Calculated properties

## 4H-SiC (P63mc), Ge on C's site, 4H polytype, hexagonal (h) C site, charge +1, 1 unpaired electron
r2SCAN results
remark: rough, as its electronic state depends on the k-points
distance from Ge to Si (the nearest Si): 2.18 Å
stretching force constant between Ge and Si (the nearest Si): 15.4 eV/Å²
distance from Ge to Si (the 2nd nearest Si): 2.19 Å
stretching force constant between Ge and Si (the 2nd nearest Si): 16.7 eV/Å²
distance from Ge to Si (the 3rd nearest Si): 2.19 Å
stretching force constant between Ge and Si (the 3rd nearest Si): 13.5 eV/Å²